First-principles data

Crystal  Symmetry  System  Functional  Result
Na2ScBO4  I-4  -  AM05  calculated E_gap 4.1 eV
IrPtSn4  P4/mmm  (001) plane strained biaxially by +1.6%  PET-OMat-S (machine-learned potential)  lowest zone-centre optic mode frequency (negative when imaginary) 71.55 cm^-1